Calculated properties

When the removal of one surface atom as SrCl2(g) on tetragonal SrTiO3(001) with SrO termination, initially bare, after uptake of 2.5 HCl/nm² (1.21 nm² cell) is calculated with HSE06//r2SCAN+rVV10 (remark: not checked against measurements; an upper bound), the removal energy (at the easiest site found, with any ligands taken from the surface) is 3.69 eV.
We ran RPBE//r2SCAN+rVV10 on the removal of one surface atom as SiCl(g) on initially clean Si(111)-(2×2) adatom–rest-atom surface after adsorption of 7.8 Cl atoms per nm² (1.53 nm² cell) (remark: not checked against measurements; a rebuilt layer, which a real surface needn't reach; an upper bound) and found that its removal energy (at the easiest site found, with any ligands taken from the surface) is 3.52 eV.
When the removal of one surface atom as Ge(g) on Ge(111), with one H on each top Ge atom, after adsorbing 1.6 O per nm² (1.25 nm² cell) is calculated with HSE06//r2SCAN+rVV10 (remark: not checked against measurements; an upper bound), the removal energy (at the easiest site found, with any ligands taken from the surface) is 5.40 eV.
When the removal of one surface atom as Ti(g) on rearranged form of bare C54-TiSi2(001), after adsorbing 11.5 S per nm² (1.57 nm² cell) is calculated with r2SCAN+rVV10 (remark: not checked against measurements; a rebuilt layer, which a real surface needn't reach; an upper bound), the removal energy (at the easiest site found, with any ligands taken from the surface) is 7.18 eV.
When the removal of one surface atom as IrO3(g) on bare Ir(111) following oxygen adsorption, 23.6 × 10¹⁴ cm⁻² O added (0.76 nm² cell) is calculated with r2SCAN+rVV10 (remark: not checked against measurements; a rebuilt layer, which a real surface needn't reach; an upper bound; r2SCAN+rVV10's magnetism here may be an artefact), the removal energy (at the easiest site found, with any ligands taken from the surface) is 5.06 eV.